Computed values

Q: What does r2SCAN meta-GGA give for Y6Zn5In in Immm?
A: The bulk modulus is 65 GPa.

Task: estimate the r2SCAN+rVV10 result for TiSiTe6 in C2/m, No. 12.
Answer: nearest neighbours (Ti–Si) 2.57 Å, nearest neighbours (Si–Te) 2.66 Å, nearest neighbours (Ti–Te) 2.83 Å and nearest neighbours (Te–Te) 2.84 Å

Task: estimate the r2SCAN meta-GGA result for Y3RhPt2Al2Sn in Amm2, No. 38.
Answer: absorption of a small sphere in water (400 to 700 nm) 15 μm²/μm³ and absorption of a small sphere in water (700 to 1350 nm) 7.1 μm²/μm³

Task: estimate the r2SCAN meta-GGA result for MnRu3Al2 in Cmmm.
Answer: elastic constant (C44) 144 GPa, elastic constant (C55) 143 GPa and elastic constant (C66) 99.9 GPa

Task: estimate the r2SCAN+rVV10 result for the 121Sb Mössbauer spectrum of Ba2MgAu3Sb4 in P-4m2.
Answer: mean isomer shift against InSb -0.38 mm/s

Task: estimate the r2SCAN+U result for Ba3Ti2MoO9 in C2/m, No. 12.
Answer: elastic constant (C44) 103 GPa, elastic constant (C55) 106 GPa, elastic constant (C66) 101 GPa, elastic constant (C15) 5.7 GPa, elastic constant (C25) -9.2 GPa and elastic constant (C35) 6.9 GPa

Q: What does r2SCAN meta-GGA give for Gd2GaSbO7 in Imma, No. 74?
A: The energy of formation is -2.8 eV/atom.

Task: estimate the r2SCAN with spin–orbit coupling result for InAl2As3 in Cc, No. 9.
Answer: valence split off energy 0.31 eV, valence spin splitting 0.00 meV, valence spin splitting coefficient α 0.06 eV Å and conduction spin splitting 0.00 meV